Calculated properties

DFT-HSE06 gives the Zn vacancy in monoclinic InGaZnO$_4$ [P2/m] (Ga and Zn ordered in rows, charge +1, spin 1/2, about C1 symmetry, nucleus: Zn with 5 O at 1.95 to 2.21 Å, 2.87 Å from the atom with the most spin) (remark: the state is in doubt; the isotropic part lacks core polarization) a ⁶⁷Zn A-tensor principal value closest to zero of -1.32 MHz, a ⁶⁷Zn HFC tensor eigenvalue of intermediate magnitude of 2.71 MHz and a ⁶⁷Zn A-tensor principal value (largest by magnitude) of -2.73 MHz.

DFT-HSE06 predicts that the Mg-vacancy pair (Mg$_{\mathrm{Zn}}$–V$_{\mathrm{Zn}}$) in wurtzite ZnO (charge +1, spin 3/2, about Cs symmetry, nucleus: Zn with 4 O at 1.94 to 2.00 Å, 2.0 Å from the atom with the most spin, mean of 2 alike, the lower in isotropic coupling's size of 2 such) (remark: the isotropic part lacks core polarization) has a ⁶⁷Zn A-tensor principal value closest to zero of -5.44 MHz, a ⁶⁷Zn HFC tensor eigenvalue of intermediate magnitude of -5.93 MHz and a ⁶⁷Zn A-tensor principal value (largest by magnitude) of -7.51 MHz.